Na3PdIn3O8 (R-3m)
functional: r²SCAN
electron DOS mass m$_{de}$: 2.1 mₑ
N$_{c}$ at 300 K: 7.7e+19 cm⁻³
ΔE to next CB: 0.67 eV
hole effective mass: 2.3 mₑ
hole density-of-states effective mass: 7.0 mₑ
valence band effective density of states N$_{v}$ at 300 K: 4.6e+20 cm⁻³

K3AcNp2S6 (C2/m)
functional: r²SCAN+rVV10
valence band effective density of states N$_{v}$ at 300 K: 6.5e+19 cm⁻³
VB1–VB2 splitting in the spin channel of the VBM: 0.00 eV
magnitude of the VBM offset between spin channels: 2.14 eV